compound; space group; case; method; remark; highest phonon wavenumber at q = 0 (without LO–TO splitting) [cm⁻¹]
ZrBi2CaO6; #146; under 6 GPa; r²SCAN+D3(BJ); without LO-TO splitting; 680
ZnK2Cs2P2; #166; +1.5% biaxial strain parallel to (11-20); DFT (PBEsol); without LO-TO splitting; 401
SrCaO2; P4/mmm; on the lattice of CaCdO2; PET-OMat-S (machine-learned potential); without LO-TO splitting; 442
Pt3Ba; #166; -; PET-OMat-S (machine-learned potential); without LO-TO splitting; 157